Computed values

We ran a mean-field microkinetic model on rev-vdW-DF2 (worse than guessing on published processes) on thermal ALD of TiSi2 on Si-terminated C49-TiSi2(021) (axes a < c < b) from Ti(N(CH3)2)3Cp, then SiHCl3, then H2 (doses: 10 Pa for 2 s then 100 Pa for 10 s then 100 Pa for 10 s, with 5 s purges) (remark: this model missed its lab check; the model has no sink for the precursor's carbon, so any that stays limits growth; some by-products' volatility is assumed; no growth of TiSi2, with solid TiN favoured; that may be false, as this functional puts deposition too far uphill) and found that its net growth per cycle (GPC) of Si at 200 °C is -0.019 atoms/nm² and its net growth per cycle (GPC) of Ti at 200 °C is -0.0094 atoms/nm².